DFT results

| Crystal | Functional | Remark | Diffuson thermal conductivity (Allen-Feldman) at 300 K [W/mK] | Coefficient of thermal diffusivity at 300 K [mm²/s] |
|---|---|---|---|---|
| amorphous Si0.65Mg0.35O0.567N0.722 | r²SCAN+rVV10 | a learned potential made the glass; this method failed its lab check; its conductivities tend to be low | 1.24 | 0.564 |
| amorphous Ge43Si20Se37 | r²SCAN+rVV10 | a learned potential made the glass; this method failed its lab check; its conductivities tend to be low | 0.227 | 0.154 |
| amorphous Ge7Sb31Se12S50 | r²SCAN+rVV10 | a learned potential made the glass; this method failed its lab check; its conductivities tend to be low | 0.174 | 0.129 |
| amorphous 73.9SnO2·8.7In2O3·17.4ZnO | r²SCAN+rVV10 | a learned potential made the glass; this method failed its lab check; its conductivities tend to be low | 0.808 | 0.325 |
| amorphous Sb45Ag5Se50 | r²SCAN+rVV10 | a learned potential made the glass; this method failed its lab check; its conductivities tend to be low | 0.169 | 0.127 |
| amorphous Si0.75Al0.25O0.805N0.714 | r²SCAN+rVV10 | a learned potential made the glass; this method failed its lab check; its conductivities tend to be low | 1.22 | 0.594 |
| amorphous 43.8In2O3·43.8ZnO·12.5Al2O3 | r²SCAN+rVV10 | a learned potential made the glass; this method failed its lab check; its conductivities tend to be low | 0.767 | 0.301 |
| amorphous 57.1ZrO2·28.6HfO2·14.3Y2O3 | r²SCAN+rVV10 | a learned potential made the glass; this method failed its lab check; its conductivities tend to be low | 0.931 | 0.372 |
| amorphous Ag25Te66Se9 | r²SCAN+rVV10 | a learned potential made the glass; this method failed its lab check; its conductivities tend to be low | 0.186 | 0.135 |
| amorphous Si64N36 at 2.362 g/cm³ | r²SCAN+rVV10 | a learned potential made the glass; this method failed its lab check; its conductivities tend to be low | 0.834 | 0.487 |
| amorphous Si0.58Al0.33Sr0.09O1.122N0.415 | r²SCAN+rVV10 | a learned potential made the glass; this method failed its lab check; its conductivities tend to be low | 1.03 | 0.507 |
| amorphous Si65La35 oxide | r²SCAN+rVV10 | a learned potential made the glass; this method failed its lab check; its conductivities tend to be low | 0.634 | 0.325 |
| amorphous Si67N33 at 2.723 g/cm³ | r²SCAN+rVV10 | a learned potential made the glass; this method failed its lab check; its conductivities tend to be low | 0.914 | 0.472 |
| amorphous Si0.31Al0.23Sr0.23Zr0.23O0.76N0.597 | r²SCAN+rVV10 | a learned potential made the glass; this method failed its lab check; its conductivities tend to be low | 0.755 | 0.363 |
| amorphous Ge14Sb20Se66 | r²SCAN+rVV10 | a learned potential made the glass; this method failed its lab check; its conductivities tend to be low | 0.144 | 0.112 |
| amorphous 76HfO2·24SiO2 | r²SCAN+rVV10 | a learned potential made the glass; this method failed its lab check; its conductivities tend to be low | 0.710 | 0.301 |
| amorphous Si0.6Al0.4O1.518N0.188 | r²SCAN+rVV10 | a learned potential made the glass; this method failed its lab check; its conductivities tend to be low | 1.04 | 0.538 |
| amorphous Zr64Ti8Nb6Te22 oxide | r²SCAN+rVV10 | a learned potential made the glass; this method failed its lab check; its conductivities tend to be low | 0.852 | 0.360 |
| amorphous Si0.78Al0.22O0.515N0.916 | r²SCAN+rVV10 | a learned potential made the glass; this method failed its lab check; its conductivities tend to be low | 1.26 | 0.610 |
| amorphous Sn11Ge24Te27Se38 | r²SCAN+rVV10 | a learned potential made the glass; this method failed its lab check; its conductivities tend to be low | 0.142 | 0.112 |
| amorphous Ta80Bi20 oxide | r²SCAN+rVV10 | a learned potential made the glass; this method failed its lab check; its conductivities tend to be low | 0.634 | 0.292 |
| amorphous 74.7SnO2·9.9In2O3·8.8WO3·6.6ZnO | r²SCAN+rVV10 | a learned potential made the glass; this method failed its lab check; its conductivities tend to be low | 0.770 | 0.316 |
| amorphous Si19B28C53 (density 2.455 g/cm³) | r²SCAN+rVV10 | a learned potential made the glass; this method failed its lab check; its conductivities tend to be low | 1.35 | 0.642 |
| amorphous Ge34As28Te38 | r²SCAN+rVV10 | a learned potential made the glass; this method failed its lab check; its conductivities tend to be low | 0.156 | 0.117 |
| amorphous 46Ta2O5·31Bi2O3·23GeO2 | r²SCAN+rVV10 | a learned potential made the glass; this method failed its lab check; its conductivities tend to be low | 0.583 | 0.273 |
| amorphous As5Se95 | r²SCAN+rVV10 | a learned potential made the glass; this method failed its lab check; its conductivities tend to be low | 0.134 | 0.105 |
| amorphous 50.4La2O3·17.6Al2O3·31.9HfO2 | r²SCAN+rVV10 | a learned potential made the glass; this method failed its lab check; its conductivities tend to be low | 0.734 | 0.335 |
| amorphous Ti30Nb27Zr24Si19 oxide | r²SCAN+rVV10 | a learned potential made the glass; this method failed its lab check; its conductivities tend to be low | 0.904 | 0.392 |
| amorphous As40Te33Se27 | r²SCAN+rVV10 | a learned potential made the glass; this method failed its lab check; its conductivities tend to be low | 0.134 | 0.105 |
| amorphous 69.9ZnO·7.5Al2O3·14SiO2·8.6SnO2 | r²SCAN+rVV10 | a learned potential made the glass; this method failed its lab check; its conductivities tend to be low | 0.734 | 0.285 |
| amorphous Ge50As12Te38 | r²SCAN+rVV10 | a learned potential made the glass; this method failed its lab check; its conductivities tend to be low | 0.179 | 0.130 |
| amorphous Ge25As14Te6Se55 | r²SCAN+rVV10 | a learned potential made the glass; this method failed its lab check; its conductivities tend to be low | 0.151 | 0.115 |